When GeTi (space group Fm$\bar{3}$m) is calculated with MACE-MPA-0 (machine-learned potential), the bulk modulus B$_0$ is 128 GPa.
We ran PBEsol+D3(BJ) on MgSiCSe (space group R3m) (remark: doubtful: the gap is so narrow that the bands may be inverted) and found that its electron effective mass is 0.12 m_0.
We ran PBEsol on GaN and found that its modulus of rigidity (Hill average) is 108.2 GPa, its E$_{VRH}$ is 272.4 GPa, its elastic stiffness constant C$_{11}$ is 346.1 GPa, its elastic stiffness constant C$_{12}$ is 127.4 GPa and its elastic stiffness constant C$_{13}$ is 91.63 GPa. Measurements on GaN (P63mc) find a shear modulus of 121 GPa (wurtzite, single crystal, indentation), a Young's modulus of 308 GPa (single crystal), a C11 of 390 GPa (298 K), a C12 of 145 GPa (298 K) and a C13 of 106 GPa (wurtzite).
When AgNbS$_3$ (space group R3) (R3 chemical order, 75% hetero-pairs) is calculated with PBEsol, the V/N is 20 A^3/atom.
We ran r2SCAN+D3(BJ) on Ta2MoReS8 (space group Cm) and found that its V/N is 18 A^3/atom.
We ran SevenNet-0 (machine-learned potential) on Ag$_5$Cd$_3$ (space group Pm) and found that its V/N is 19 A^3/atom.
When Ti3Ni20B6 (space group Fm-3m) is calculated with PBE, the magnetization M is 0.0 Bohr magnetons per atom.
When Cu$_2$In$_3$Ni$_2$Sn (space group Pmm2) (in the Au$_2$Cu$_2$In$_3$Sn lattice) is calculated with PBEsol, the calculated band gap is 0.0 eV.